Relaxed structures from a DFT study of interstitial C near the interface of nitrided SiO2 on 4H-SiC(11-20)

They can include metastable forms and reference structures, such as a clean host or a free molecule. Learned potentials proposed many of the starting structures, and made any amorphous part.

A periodic cell (C69H4N12O60Si107, charge +1, net moment 1 μB), relaxed in r2SCAN:
252
Lattice="10.6618 0 0 0 10.0772 0 0.2082 1.0451 27.3764" pbc="T T T"
Si 2.679 9.944 0.439
Si 8.007 0.422 0.734
Si 9.841 5.446 0.71
Si 0.859 7.808 0.731
Si 6.199 7.836 0.715
C 6.289 9.72 0.692
C 2.473 2.483 0.824
Si 6.34 2.906 0.767
Si 0.697 3.005 0.752
Si 4.602 5.281 0.776
N 0.995 9.581 0.781
N 6.227 4.643 0.917
N 0.771 4.727 0.901
N 4.626 7.029 0.892
N 9.921 7.179 0.91
N 7.88 2.173 0.955
Si 0.07 0.248 2.145
C 3.603 9.659 2.079
Si 5.35 0.297 2.175
C 10.624 2.147 2.207
C 5.315 2.203 2.189
C 8.89 4.701 2.171
C 3.569 4.754 2.247
Si 1.773 5.328 2.229
Si 7.137 5.332 2.241
C 1.839 7.19 2.195
C 7.172 7.214 2.183
Si 3.634 7.747 2.198
Si 8.938 7.843 2.213
C 8.949 9.733 2.163
Si 8.859 2.808 2.253
Si 3.61 2.921 2.325
Si 2.704 0.246 3.681
Si 8.046 0.286 3.746
C 2.672 2.159 3.727
Si 6.273 7.85 3.749
C 0.925 9.725 3.718
C 6.257 9.743 3.717
C 8.014 2.186 3.791
Si 0.886 2.79 3.76
Si 6.237 2.811 3.773
C 0.911 4.681 3.767
C 6.251 4.703 3.781
Si 4.481 5.35 3.802
Si 9.794 5.324 3.757
C 4.494 7.231 3.775
C 9.81 7.223 3.762
Si 0.935 7.832 3.752
C 3.589 9.729 5.247
Si 0.04 0.274 5.283
Si 5.37 0.278 5.275
C 5.351 2.174 5.289
C 10.686 2.168 5.294
Si 3.58 2.794 5.307
Si 8.909 2.8 5.322
C 3.579 4.683 5.302
C 8.914 4.689 5.294
Si 1.802 5.313 5.308
Si 7.141 5.324 5.314
C 1.818 7.21 5.284
C 7.151 7.22 5.284
Si 3.593 7.843 5.301
Si 8.929 7.838 5.303
C 8.924 9.726 5.28
Si 2.7 0.275 6.816
Si 8.034 0.278 6.832
C 2.691 2.169 6.828
C 8.024 2.172 6.846
Si 0.915 2.793 6.84
Si 6.248 2.798 6.838
C 0.919 4.681 6.836
C 6.251 4.687 6.839
Si 4.475 5.316 6.847
Si 9.808 5.317 6.841
C 4.481 7.212 6.83
C 9.815 7.21 6.83
Si 0.928 7.832 6.83
Si 6.259 7.837 6.828
C 0.926 9.72 6.821
C 6.255 9.726 6.811
C 5.359 2.17 8.361
C 10.693 2.165 8.37
Si 3.585 2.793 8.382
Si 8.916 2.791 8.39
C 3.586 4.681 8.372
C 8.918 4.679 8.372
Si 1.81 5.311 8.377
Si 7.145 5.315 8.379
C 1.82 7.206 8.356
C 7.151 7.209 8.354
Si 3.594 7.833 8.375
Si 8.927 7.83 8.371
C 3.59 9.722 8.355
C 8.925 9.719 8.364
Si 10.701 10.348 8.379
Si 5.368 10.353 8.358
C 2.694 2.164 9.919
C 8.025 2.165 9.922
Si 0.915 2.783 9.919
Si 6.249 2.793 9.905
C 0.921 4.672 9.907
C 6.255 4.681 9.908
Si 4.481 5.311 9.912
Si 9.806 5.304 9.917
C 4.492 7.208 9.906
C 9.822 7.199 9.897
Si 0.938 7.824 9.901
Si 6.269 7.831 9.897
C 0.93 9.713 9.922
C 6.261 9.718 9.883
Si 2.706 10.345 9.916
Si 8.039 10.348 9.912
C 5.367 2.174 11.43
C 3.604 4.683 11.443
Si 1.818 5.293 11.442
C 1.834 7.2 11.418
C 7.163 7.209 11.422
Si 8.95 7.825 11.439
C 8.926 9.717 11.448
Si 5.384 10.349 11.422
C 10.689 2.154 11.45
Si 3.578 2.791 11.468
Si 8.905 2.772 11.478
C 8.909 4.666 11.458
Si 7.136 5.312 11.452
Si 3.615 7.825 11.456
C 3.596 9.722 11.457
Si 10.703 10.334 11.482
C 2.654 2.167 13.045
Si 0.878 2.743 13.024
Si 6.239 2.794 12.991
C 0.918 4.648 12.986
C 6.253 4.684 13.026
Si 4.468 5.313 13.009
Si 9.832 5.306 12.973
C 4.54 7.195 13.015
C 9.874 7.193 12.967
Si 0.982 7.811 12.981
Si 6.305 7.82 12.985
C 6.279 9.715 12.956
Si 8.056 10.321 13.022
Si 2.693 10.359 13.012
C 8.007 2.148 13.051
C 0.939 9.698 13.074
N 2.003 7.127 14.243
N 10.564 2.02 14.334
N 5.213 2.162 14.262
N 3.48 4.645 14.321
N 7.309 7.157 14.284
Si 1.871 5.392 14.422
N 8.998 9.598 14.355
Si 5.335 10.476 14.379
Si 3.633 2.892 14.478
Si 7.231 5.396 14.479
Si 3.579 7.84 14.484
Si 8.922 7.836 14.452
C 3.638 9.705 14.488
Si 8.981 2.783 14.552
C 8.989 4.687 14.558
Si 10.591 10.342 14.563
H 3.127 10.061 15.393
O 6.343 10.131 15.581
O 0.912 5.173 15.74
H 8.399 2.287 15.818
O 6.461 4.925 15.82
O 9.629 7.124 15.761
Si 9.972 5.515 15.932
O 4.19 7.315 15.894
O 3.14 2.522 16.001
O 0.46 9.871 16.058
O 4.16 4.669 17.142
Si 5.743 5.036 17.246
Si 6.397 10.002 17.161
Si 3.343 3.307 17.424
O 9.551 5.06 17.43
Si 4.639 7.583 17.421
O 5.135 9.108 17.615
O 7.772 9.296 17.567
Si 0.54 9.949 17.691
O 6.433 1.391 17.79
O 5.84 6.556 17.775
O 0.369 1.426 18.07
O 1.905 3.556 18.09
O 6.413 3.984 18.268
O 1.964 9.436 18.269
O 3.414 7.316 18.439
O 4.231 2.481 18.512
O 10.092 9.111 18.541
Si 5.84 2.543 18.725
Si 0.939 2.615 18.982
Si 9.897 4.989 19.005
Si 8.54 9.242 18.98
Si 2.752 8.49 19.327
O 10.331 3.495 19.447
O 0.466 5.995 19.352
O 7.927 7.978 19.778
O 8.648 5.45 19.94
O 8.27 10.543 19.917
O 3.973 9.273 20.045
O 1.812 2.035 20.214
O 6.312 2.287 20.237
O 1.806 7.894 20.503
Si 0.696 6.761 20.764
Si 8.473 6.841 20.769
Si 7.224 1.153 20.949
O 9.934 7.371 21.257
Si 4.584 9.712 21.466
O 6.166 10.098 21.47
Si 2.365 1.765 21.685
O 3.741 0.952 21.855
O 1.092 5.707 21.943
O 7.504 6.63 22.04
O 8.111 1.893 22.096
O 1.178 0.966 22.466
O 2.692 3.142 22.49
O 4.32 8.5 22.509
O 9.771 4.039 22.635
O 7.078 4.167 22.851
Si 8.392 3.218 22.989
Si 0.256 5.079 23.181
Si 6.885 5.727 23.237
O 5.338 6.197 23.487
Si 4.902 7.742 23.802
Si 2.47 3.338 24.073
O 10.236 6.233 24.062
Si 1.117 10.811 24.059
O 1.311 4.436 24.232
O 6.275 8.484 24.175
O 8.6 2.758 24.539
O 1.892 9.461 24.452
O 10.256 10.773 24.537
O 7.689 5.896 24.646
O 1.935 1.966 24.762
O 3.837 3.765 24.852
O 3.845 7.868 25.044
O 8.864 8.182 24.96
O 7.628 10.467 24.954
Si 9.082 6.588 25.106
Si 8.927 1.32 25.184
Si 7.434 8.892 25.187
Si 2.75 8.876 25.679
Si 4.398 3.935 26.339
O 9.446 6.125 26.622
O 3.435 10.079 26.571
O 5.933 3.538 26.662
O 1.703 8.221 26.736
O 6.999 8.414 26.667
O 9.138 1.342 26.782
H 0.34 3.644 26.831
O 4.189 5.469 26.869
H 5.982 11.098 27.158
C 3.301 2.706 27.358

A periodic cell (C69H4N12O60Si107, charge +2), relaxed in r2SCAN:
252
Lattice="10.6618 0 0 0 10.0772 0 0.2082 1.0451 27.3764" pbc="T T T"
C 3.055 1.672 0.01
Si 2.71 9.887 0.505
Si 8.014 0.422 0.727
C 2.442 2.501 0.748
Si 0.647 3.086 0.694
Si 9.817 5.48 0.697
Si 0.869 7.801 0.73
Si 6.205 7.836 0.712
C 6.295 9.719 0.693
Si 6.319 2.902 0.778
Si 4.601 5.3 0.774
N 1.022 9.575 0.791
N 7.864 2.178 0.939
N 6.21 4.636 0.909
N 0.759 4.775 0.884
N 4.625 7.035 0.904
N 9.921 7.201 0.901
Si 0.081 0.244 2.142
C 3.624 9.65 2.111
Si 5.374 0.279 2.191
C 5.323 2.183 2.201
C 10.667 2.153 2.155
Si 8.861 2.814 2.228
C 3.553 4.716 2.215
C 8.89 4.704 2.157
Si 1.763 5.332 2.234
Si 7.135 5.329 2.237
C 1.845 7.187 2.201
C 7.177 7.21 2.177
Si 3.64 7.733 2.218
Si 8.942 7.85 2.216
C 8.957 9.74 2.159
Si 3.647 2.894 2.396
Si 2.707 0.229 3.708
C 2.669 2.143 3.732
C 0.928 9.724 3.717
C 6.271 9.731 3.724
Si 8.06 0.279 3.751
C 8.038 2.182 3.776
Si 0.89 2.792 3.757
Si 6.258 2.804 3.786
C 0.91 4.677 3.761
C 6.255 4.693 3.774
Si 4.486 5.33 3.809
Si 9.792 5.323 3.758
C 4.498 7.21 3.779
C 9.812 7.221 3.758
Si 0.936 7.828 3.761
Si 6.282 7.837 3.755
Si 0.044 0.269 5.291
Si 5.38 0.267 5.286
C 5.362 2.164 5.288
C 10.692 2.163 5.282
Si 3.593 2.787 5.327
Si 8.918 2.797 5.324
C 3.581 4.671 5.298
C 8.918 4.684 5.289
Si 1.802 5.308 5.313
Si 7.145 5.318 5.32
C 1.821 7.203 5.285
C 7.156 7.211 5.284
Si 3.596 7.829 5.314
Si 8.933 7.832 5.309
C 3.598 9.717 5.254
C 8.931 9.72 5.281
Si 2.704 0.264 6.829
Si 8.04 0.271 6.839
C 2.695 2.159 6.829
C 8.031 2.166 6.841
Si 0.919 2.787 6.843
Si 6.257 2.792 6.848
C 0.922 4.674 6.833
C 6.255 4.679 6.837
Si 9.811 5.312 6.846
C 4.485 7.203 6.833
C 9.818 7.204 6.83
Si 0.931 7.825 6.839
Si 6.263 7.83 6.836
C 0.931 9.714 6.821
C 6.261 9.717 6.814
Si 4.48 5.309 6.855
C 5.364 2.163 8.36
C 10.697 2.158 8.366
Si 3.591 2.787 8.391
Si 8.921 2.785 8.393
C 3.589 4.674 8.371
C 8.922 4.673 8.37
Si 1.813 5.305 8.383
Si 7.149 5.309 8.385
C 1.823 7.199 8.357
C 7.155 7.202 8.354
Si 3.598 7.825 8.384
Si 8.931 7.824 8.378
C 3.595 9.714 8.358
C 8.93 9.713 8.364
Si 5.373 10.346 8.366
Si 10.705 10.342 8.386
C 2.698 2.158 9.919
C 8.029 2.159 9.92
Si 0.918 2.777 9.923
Si 6.253 2.787 9.911
C 0.924 4.666 9.906
C 6.259 4.675 9.907
Si 4.485 5.305 9.918
Si 9.81 5.299 9.922
C 4.496 7.201 9.908
C 9.825 7.194 9.897
Si 0.94 7.818 9.908
Si 6.272 7.825 9.904
C 0.934 9.707 9.922
C 6.265 9.712 9.884
Si 2.709 10.339 9.923
Si 8.042 10.342 9.917
C 10.692 2.149 11.449
C 5.37 2.168 11.43
C 3.606 4.677 11.444
Si 1.821 5.288 11.447
C 1.837 7.194 11.419
C 7.166 7.203 11.423
Si 8.952 7.82 11.444
C 8.928 9.712 11.448
Si 5.386 10.344 11.427
Si 3.581 2.785 11.474
Si 8.908 2.767 11.482
C 8.912 4.661 11.457
Si 7.139 5.307 11.457
Si 3.617 7.82 11.463
C 3.599 9.716 11.458
Si 10.705 10.329 11.487
C 2.656 2.162 13.046
Si 0.881 2.739 13.027
Si 6.242 2.79 12.995
C 0.921 4.643 12.986
C 6.255 4.679 13.026
Si 4.471 5.308 13.013
Si 9.834 5.301 12.976
C 4.541 7.191 13.017
C 9.876 7.188 12.967
Si 0.984 7.806 12.985
Si 6.307 7.815 12.99
C 6.281 9.71 12.957
Si 8.057 10.316 13.025
Si 2.694 10.355 13.017
C 8.01 2.144 13.05
C 0.94 9.694 13.073
N 2.005 7.122 14.243
N 10.565 2.015 14.332
N 5.215 2.157 14.261
N 3.482 4.64 14.321
N 7.311 7.152 14.284
Si 1.874 5.387 14.425
N 8.999 9.594 14.353
Si 5.336 10.472 14.382
Si 3.635 2.888 14.482
Si 7.232 5.392 14.482
Si 3.581 7.836 14.488
Si 8.924 7.832 14.455
C 3.639 9.702 14.49
Si 8.983 2.779 14.555
C 8.99 4.682 14.557
Si 10.592 10.337 14.564
H 3.129 10.058 15.395
O 6.345 10.127 15.581
O 0.912 5.168 15.74
H 8.399 2.28 15.818
O 6.459 4.92 15.819
O 9.631 7.12 15.761
Si 9.972 5.511 15.933
O 4.194 7.313 15.896
O 3.142 2.518 16.003
O 0.458 9.861 16.054
O 4.159 4.668 17.142
Si 5.742 5.035 17.247
Si 6.4 10.003 17.162
Si 3.342 3.306 17.426
O 9.544 5.053 17.426
Si 4.644 7.582 17.423
O 5.141 9.106 17.62
O 7.78 9.307 17.565
Si 0.536 9.946 17.686
O 6.429 1.393 17.79
O 5.843 6.554 17.776
O 0.357 1.426 18.055
O 1.902 3.554 18.088
O 6.413 3.984 18.27
O 1.964 9.44 18.259
O 3.417 7.318 18.442
O 4.228 2.484 18.519
O 10.096 9.109 18.547
Si 5.838 2.545 18.724
Si 0.929 2.611 18.968
Si 9.889 4.985 19.001
Si 8.542 9.244 18.979
O 0.456 5.997 19.345
Si 2.748 8.495 19.319
O 10.327 3.493 19.447
O 7.92 7.98 19.771
O 8.641 5.446 19.938
O 8.272 10.542 19.925
O 3.962 9.285 20.042
O 1.797 2.017 20.201
O 6.311 2.29 20.238
O 1.798 7.902 20.495
Si 0.687 6.769 20.749
Si 8.465 6.841 20.756
Si 7.221 1.155 20.946
O 9.924 7.369 21.255
Si 4.578 9.723 21.457
O 6.16 10.103 21.472
Si 2.354 1.76 21.667
O 3.733 0.96 21.861
O 1.085 5.717 21.935
O 7.494 6.63 22.033
O 8.1 1.894 22.106
O 1.171 0.974 22.471
O 2.666 3.148 22.471
O 4.31 8.511 22.507
O 9.745 4.061 22.631
O 7.056 4.168 22.87
Si 8.377 3.224 22.986
Si 0.233 5.101 23.161
Si 6.877 5.735 23.229
O 5.332 6.208 23.503
Si 4.91 7.762 23.79
Si 2.425 3.349 24.04
O 10.231 6.255 24.058
Si 1.112 10.823 24.059
O 1.28 4.447 24.224
O 6.287 8.503 24.153
O 8.602 2.768 24.541
O 1.906 9.487 24.467
O 10.255 10.77 24.547
O 7.68 5.911 24.645
O 1.922 1.987 24.772
O 3.798 3.795 24.826
O 8.863 8.201 24.972
O 7.621 10.485 24.988
Si 9.073 6.605 25.093
O 3.874 7.903 25.055
Si 8.929 1.331 25.184
Si 7.429 8.904 25.182
Si 2.771 8.9 25.679
Si 4.381 4.058 26.264
O 9.434 6.139 26.616
O 3.454 10.112 26.587
O 5.833 3.528 26.694
O 1.736 8.234 26.743
O 6.973 8.409 26.657
O 9.158 1.363 26.786
H 0.329 3.711 26.766
O 4.157 5.548 26.832
H 5.986 11.096 27.16

A periodic cell (C69H4N12O60Si107, charge +2), relaxed in r2SCAN:
252
Lattice="10.6618 0 0 0 10.0772 0 0.2082 1.0451 27.3764" pbc="T T T"
C 2.719 2.127 0.535
Si 2.633 0.17 0.558
Si 0.944 2.872 0.595
Si 10.007 5.405 0.594
Si 6.178 7.853 0.632
Si 8.023 0.406 0.688
Si 0.951 7.86 0.738
C 6.296 9.71 0.654
Si 6.268 2.844 0.762
N 0.9 4.643 0.795
Si 4.579 5.306 0.76
N 1.007 9.617 0.835
N 7.846 2.156 0.897
N 6.211 4.609 0.93
N 4.627 7.047 0.9
N 10.028 7.148 0.872
Si 7.352 5.416 1.921
C 0.039 2.139 2.117
Si 8.914 2.777 2.143
C 9.011 4.672 2.053
C 7.222 7.242 2.077
Si 9.013 7.835 2.146
C 3.604 9.651 2.113
C 8.967 9.721 2.136
Si 5.356 0.219 2.154
Si 0.083 0.251 2.153
C 5.312 2.103 2.195
Si 3.543 2.72 2.171
C 3.533 4.631 2.174
Si 1.782 5.281 2.161
C 1.867 7.157 2.206
Si 3.632 7.758 2.185
Si 2.712 0.211 3.704
Si 8.084 0.231 3.722
C 2.684 2.115 3.717
C 8.045 2.159 3.739
Si 0.906 2.754 3.713
C 0.932 4.65 3.731
C 6.84 5.027 3.707
Si 9.84 5.302 3.706
C 9.82 7.198 3.731
Si 0.956 7.802 3.745
Si 6.297 7.79 3.715
C 0.932 9.692 3.729
C 6.275 9.686 3.713
Si 6.203 2.458 3.76
C 5.798 4.313 3.775
Si 4.197 5.302 3.763
C 4.504 7.15 3.759
Si 0.067 0.247 5.284
C 0.043 2.14 5.267
C 5.341 2.08 5.326
Si 3.558 2.726 5.29
Si 8.933 2.753 5.302
C 3.537 4.627 5.33
C 9 4.651 5.288
Si 1.769 5.279 5.311
C 1.825 7.17 5.285
C 7.185 7.236 5.294
Si 3.602 7.794 5.305
Si 8.978 7.831 5.289
C 3.595 9.673 5.26
C 8.947 9.706 5.272
Si 5.371 10.262 5.3
Si 7.335 5.405 5.492
C 2.7 2.126 6.828
C 8.043 2.14 6.828
Si 6.271 2.75 6.839
Si 0.926 2.751 6.835
C 0.939 4.641 6.847
C 6.274 4.654 6.807
Si 4.483 5.29 6.843
C 4.497 7.179 6.828
C 9.834 7.18 6.823
Si 0.949 7.805 6.838
C 0.938 9.69 6.826
C 6.274 9.69 6.824
Si 2.711 10.311 6.833
Si 8.055 10.322 6.832
Si 9.859 5.288 6.868
Si 6.265 7.82 6.854
C 5.376 2.146 8.357
C 10.705 2.134 8.363
Si 3.597 2.76 8.382
Si 8.932 2.758 8.389
C 3.61 4.65 8.365
C 8.932 4.65 8.366
Si 1.834 5.283 8.386
Si 7.161 5.285 8.399
C 1.836 7.176 8.357
C 7.166 7.175 8.354
Si 3.608 7.804 8.386
Si 8.944 7.804 8.375
C 3.606 9.691 8.363
C 8.938 9.69 8.36
Si 5.38 10.327 8.372
Si 10.715 10.319 8.388
C 2.708 2.139 9.916
C 8.038 2.139 9.914
Si 0.928 2.756 9.921
Si 6.262 2.764 9.911
C 0.937 4.646 9.903
C 6.267 4.652 9.905
Si 4.494 5.285 9.918
Si 9.823 5.279 9.924
C 4.506 7.181 9.908
C 9.835 7.174 9.893
Si 0.952 7.799 9.909
Si 6.28 7.806 9.908
C 0.942 9.687 9.925
C 6.274 9.693 9.885
Si 2.718 10.32 9.927
Si 8.052 10.322 9.917
C 10.701 2.132 11.446
C 5.377 2.15 11.428
C 3.615 4.66 11.441
Si 1.83 5.271 11.449
C 1.846 7.177 11.42
C 7.175 7.186 11.421
Si 8.962 7.804 11.443
C 8.937 9.695 11.446
Si 5.394 10.327 11.431
Si 8.918 2.749 11.48
Si 3.588 2.768 11.474
C 8.921 4.643 11.452
Si 7.149 5.291 11.458
Si 3.626 7.803 11.467
C 3.607 9.699 11.461
Si 10.714 10.312 11.492
C 2.664 2.149 13.045
C 8.016 2.13 13.046
Si 0.888 2.725 13.026
Si 6.249 2.775 12.995
C 0.928 4.629 12.983
C 6.263 4.664 13.02
Si 4.479 5.295 13.013
Si 9.841 5.287 12.975
C 4.549 7.177 13.019
C 9.884 7.174 12.963
Si 0.991 7.793 12.987
Si 6.314 7.802 12.992
C 6.289 9.695 12.958
Si 2.701 10.342 13.021
Si 8.065 10.302 13.026
C 0.947 9.681 13.08
N 2.012 7.109 14.242
N 10.57 2.007 14.328
N 5.22 2.145 14.259
N 3.488 4.629 14.316
N 7.32 7.14 14.279
N 9.007 9.582 14.35
Si 1.879 5.375 14.427
Si 5.345 10.459 14.388
Si 3.642 2.877 14.486
Si 7.238 5.381 14.48
Si 3.587 7.826 14.495
Si 8.931 7.821 14.453
C 3.647 9.691 14.491
Si 8.988 2.77 14.553
C 8.994 4.671 14.551
Si 10.596 10.331 14.576
H 3.138 10.045 15.399
O 6.358 10.117 15.582
O 0.913 5.155 15.735
H 8.403 2.269 15.814
O 6.451 4.918 15.807
O 9.642 7.111 15.753
Si 9.974 5.5 15.931
O 4.19 7.312 15.906
O 3.142 2.519 16.004
O 0.445 9.885 16.075
O 4.154 4.678 17.129
Si 5.737 5.042 17.239
Si 6.402 10.012 17.169
Si 3.334 3.319 17.427
O 9.521 5.039 17.409
Si 4.646 7.589 17.435
O 5.141 9.114 17.618
O 7.785 9.332 17.58
Si 0.534 9.964 17.714
O 6.414 1.409 17.776
O 5.85 6.56 17.765
O 0.383 1.439 18.104
O 1.893 3.576 18.079
O 1.964 9.432 18.249
O 6.41 3.992 18.257
O 4.22 2.499 18.517
O 3.429 7.326 18.46
O 10.089 9.131 18.568
Si 5.83 2.559 18.721
Si 0.935 2.651 19
Si 9.862 5.005 18.99
Si 8.534 9.27 19.005
O 0.421 6.036 19.298
Si 2.744 8.504 19.328
O 10.315 3.523 19.446
O 7.891 8.009 19.784
O 8.608 5.471 19.912
O 8.271 10.574 19.942
O 3.94 9.317 20.048
O 6.309 2.318 20.23
O 1.812 2.131 20.252
O 1.781 7.907 20.487
Si 0.66 6.78 20.72
Si 8.431 6.853 20.757
Si 7.209 1.187 20.956
O 9.899 7.382 21.231
Si 4.561 9.774 21.458
O 6.147 10.13 21.455
Si 2.354 1.822 21.721
O 3.747 1.032 21.846
O 1.051 5.697 21.873
O 7.46 6.623 22.025
O 8.058 1.937 22.126
O 1.175 0.969 22.456
O 4.288 8.576 22.519
O 2.642 3.162 22.598
O 9.684 4.107 22.626
O 7.002 4.204 22.932
Si 8.329 3.267 23.013
Si 0.19 5.143 23.125
Si 6.835 5.782 23.265
O 5.303 6.296 23.553
Si 4.942 7.875 23.804
O 10.194 6.361 23.941
O 6.394 8.539 24.017
Si 1.03 10.839 24.043
Si 2.31 3.384 24.158
O 1.196 4.533 24.233
O 10.146 10.705 24.436
O 1.911 9.578 24.51
O 8.595 2.791 24.557
O 7.685 5.982 24.652
O 1.665 2.048 24.81
O 8.893 8.261 25.025
O 7.564 10.525 25.028
O 3.597 3.752 25.066
Si 9.097 6.66 25.052
O 4.033 8.218 25.127
Si 7.436 8.933 25.145
Si 8.905 1.336 25.163
Si 2.868 9.166 25.73
O 9.533 6.136 26.541
Si 4.043 4 26.579
O 6.897 8.383 26.58
O 3.408 10.483 26.601
O 9.185 1.332 26.763
O 5.598 3.492 26.819
H 0.393 3.606 26.751
O 4.127 5.626 26.84
O 1.918 8.368 26.788
H 5.971 1.049 27.145
